Calculated properties

Formula	Symmetry	System	Method	Remark	Equilibrium log₁₀[c_pair/(c1 c2)] in dilute solution at 100 °C (c1 and c2 for unpaired atoms, all concentrations per host atom)	Equilibrium log₁₀[c_pair/(c1 c2)] in dilute solution at 400 °C (c1 and c2 for unpaired atoms, all concentrations per host atom)
cubic Cu	Fm3̄m	substitutional-interstitial Zr-H pair (Zr on the Cu site), 108-site supercell	PBEsol on rescaled r2SCAN geometries	not checked against measurements; only an order of magnitude, with no vibrational entropy	1.7	1.6